{"compound": "HgIn4Te3", "space_group": "P-3m1", "method": "r2SCAN+rVV10", "heat of formation [eV/atom]": -0.22}
{"compound": "Cs2Zn3Te4", "space_group": "Ibam, #72", "method": "r2SCAN meta-GGA", "heat of formation [eV/atom]": -0.87}
{"compound": "Ho3Al5O12", "space_group": "Ia-3d", "method": "HSE06 hybrid DFT", "heat of formation [eV/atom]": -3.43}
{"compound": "CaV2O4", "space_group": "P21/c, #14", "method": "r2SCAN+U", "heat of formation [eV/atom]": -2.81}
{"compound": "Pd5Ga2Si", "space_group": "Pbam, #55", "method": "r2SCAN meta-GGA", "heat of formation [eV/atom]": -0.63}
{"compound": "Nb5Te2", "space_group": "I4/mmm, #139", "method": "r2SCAN+rVV10", "heat of formation [eV/atom]": -0.28}
{"compound": "Sr5Ta4O15", "space_group": "P-3c1, #165", "method": "r2SCAN meta-GGA", "heat of formation [eV/atom]": -3.33}
{"compound": "TlAsO2", "space_group": "Cc", "method": "r2SCAN+rVV10", "heat of formation [eV/atom]": -1.17}
{"compound": "BaMg2In2", "space_group": "I4/mmm, #139", "method": "r2SCAN meta-GGA", "heat of formation [eV/atom]": -0.42}
{"compound": "Ca7Cu16ZnS16", "space_group": "C2, #5", "method": "r2SCANh", "heat of formation [eV/atom]": -1.06}
{"compound": "PbTm2Se4", "space_group": "Pnma, #62", "method": "r2SCAN+rVV10", "heat of formation [eV/atom]": -1.73}
{"compound": "Zn12Mo11TeO48", "space_group": "C2", "method": "r2SCANh", "heat of formation [eV/atom]": -1.91}